Simulation summary

HSE06 run on zincblende Si0.5Ge0.5, substitutional Cr on the Si site, an ordered alloy, charge 0, spin 1, about Td symmetry, nucleus: Ge with 3 Si at 2.39 Å and 1 Cr at 2.48 Å, 2.48 Å from the atom with the most spin, mean of 4 alike (remark: may be spin-contaminated; the isotropic part lacks core polarization) finished: principal HFCC A(⁷³Ge), smallest in magnitude = 32.7 MHz, intermediate-magnitude principal value of the ⁷³Ge hyperfine tensor = 32.7 MHz, ⁷³Ge principal hyperfine coupling constant (largest in magnitude) = 49.6 MHz
HSE06 run on germanium (Ge), defect pair of Sn on a lattice site and H at an interstitial site, at the measured lattice, charge 0, spin 1/2, about C3v symmetry, nucleus: Ge with 1 H at 1.64 Å, 3 Ge at 2.45 Å and 1 Sn at 2.84 Å, 2.84 Å from the atom with the most spin (remark: this charge is never the stable one; sensitive to the k-mesh; rough, as it's sensitive to the k-mesh; the isotropic part lacks core polarization) finished: principal HFCC A(⁷³Ge), smallest in magnitude = 9.99 MHz, intermediate-magnitude principal value of the ⁷³Ge hyperfine tensor = 9.99 MHz, ⁷³Ge principal hyperfine coupling constant (largest in magnitude) = 13.9 MHz